First-principles data

MgPb$_3$S$_4$(11$\bar{2}$0) slab in R$\bar{3}$m, #166, 10.1 Å thin film
functional: HISS
theoretical electronic band gap: 1.24 eV

Ba$_2$Sr$_2$SeTe$_3$ in Cmmm, #65
functional: HSE06
theoretical electronic band gap: 2.43 eV

Ga$_4$Se$_4$TeS in Pmm2, #25
functional: M06-2X
theoretical electronic band gap: 5.19 eV

WHfTe$_2$S$_2$ in Cm, #8
functional: BEEF-vdW
theoretical electronic band gap: 0.00 eV

AgIn$_2$AsTe$_2$ in I$\bar{4}$m2, #119
functional: HSE06
theoretical electronic band gap: 0.49 eV

β-YF3-type GdF$_3$(010) slab, 3.5 Å thin film
functional: HSE06
theoretical electronic band gap: 8.85 eV
experiment: GdF3 (Pnma): band gap = 11.0 eV (film)

Cu$_4$Zn$_2$Ge$_2$SeS$_3$Te$_4$ in Cm, #8
functional: HSE03
theoretical electronic band gap: 0.23 eV

Cs4RbCuSb2 in R-3m, (11-20) surface, 12.7 Å film
functional: r²SCAN+rVV10
theoretical electronic band gap: 0.54 eV

Pb$_4$SnSSe$_4$(100) slab in I4/m, #87, 9.5 Å thin film
functional: EV93
theoretical electronic band gap: 1.23 eV

TaW$_6$(100) slab in I4/mmm, #139, 4.8 Å thin film
functional: HSE06
theoretical electronic band gap: 0.00 eV

zircon-type HoPO$_4$
functional: HISS
theoretical electronic band gap: 7.65 eV

Hf$_2$TiCrC$_4$ in C2/m, #12
functional: HSE12s
theoretical electronic band gap: 0.00 eV

SrSnF$_6$(001) slab in Fm$\bar{3}$m, #225, 4.4 Å thin film
functional: HSE06
theoretical electronic band gap: 7.70 eV

Mg$_2$Pd$_3$Pb in C2/m, #12
functional: HSE06
theoretical electronic band gap: 0.00 eV

IrAlO$_4$ in Cmmm, #65
functional: r²SCAN+rVV10
theoretical electronic band gap: 0.00 eV

CdAlSbSe(11$\bar{2}$0) slab in R3m, #160, 6.5 Å thin film
functional: HSE12s
theoretical electronic band gap: 1.48 eV

SrSnO$_3$(11$\bar{2}$0) slab in R$\bar{3}$c, #167, 11.5 Å thin film
functional: HISS
theoretical electronic band gap: 3.82 eV
experiment: bulk SrSnO3 (perovskite, Pnma): optical gap = 4.06 eV

rhombohedral BaBiO$_3$
functional: AM05
theoretical electronic band gap: 0.17 eV

MgZnTe$_2$ in Fdd2, #43
functional: HSE06
theoretical electronic band gap: 2.69 eV

TiWO$_4$ in Pnc2, #30
functional: SCAN
theoretical electronic band gap: 0.00 eV

FrAgS in Cmcm, (010) surface, 13.7 Å film
functional: HSE12
theoretical electronic band gap: 2.50 eV

Sr$_2$RuH$_6$(110) slab in Fm$\bar{3}$m, #225, 10.6 Å thin film
functional: HISS
theoretical electronic band gap: 3.51 eV

Pb$_3$Sn$_2$Se$_2$Te$_3$(100) slab in C2/m, #12, 19.1 Å thin film
functional: SCAN+rVV10
theoretical electronic band gap: 0.28 eV

Ag$_3$Cu$_4$(11$\bar{2}$0) slab in R$\bar{3}$m, #166, 6.8 Å thin film
functional: r2SCAN
theoretical electronic band gap: 0.00 eV

CsRbHCl(11$\bar{2}$0) slab in R3m, #160, 6.8 Å thin film
functional: HSE12s
theoretical electronic band gap: 3.29 eV

V$_6$Mo, (100)-oriented slab, around 9 Å thick, {332} surface in the parent cubic setting, substitutional Ta on the outermost V sites
functional: HSE06
theoretical electronic band gap: 0.00 eV

NbRh(010) slab in P2$_1$/m, #11, 11.4 Å thin film
functional: HSE03
theoretical electronic band gap: 0.00 eV
experiment: bulk NbRh (L1_0, P4/mmm): band gap = 0 eV (a metal, no gap)

Pb$_3$SnSe$_4$ in I4/mmm, #139
functional: HSE06
theoretical electronic band gap: 0.17 eV

ScPtAgIn(110) slab in F$\bar{4}$3m, #216, 4.7 Å thin film
functional: r²SCAN+SOC
theoretical electronic band gap: 0.00 eV

Ni$_3$Ge, (100)-oriented slab, thickness ≈ 9 Å, Pd substituted for the outermost Ni
functional: HISS
theoretical electronic band gap: 0.00 eV

In$_4$PAs$_3$ in R$\bar{3}$m, #166
functional: OFR2
theoretical electronic band gap: 0.00 eV

RuCo$_2$Ni$_2$Al$_5$ in Cm, #8
functional: HISS
theoretical electronic band gap: 0.00 eV